DFT results

ordered W0.5Mo2.5Al (space group No. 115), tungsten-site manganese, 1 in every 4 substituted by HSE06 hybrid DFT => energy of substitution 2.41 eV
Fr4TlF5 (space group No. 79) by r2SCAN+rVV10 => computed largest spacing between adjacent energy levels near the Fermi level 4.872 eV, computed HOMO-LUMO gap 4.872 eV
La2PdNiCu (space group No. 11), (010) surface, 8.3 Å slab by r2SCAN meta-GGA => DOS within ~0.2 eV of EF 0.728 states/eV per atom
KZnP, (11-20)-cut slab, around 10 Å in thickness, indices relative to the ordered structure's axes by DFT (PBEsol) => lattice parameter along the a axis 5.070 angstrom, lattice constant b 6.983 angstrom, average nearest-neighbor distance 2.558 angstrom, thickness excluding van der Waals radii 8.833 angstrom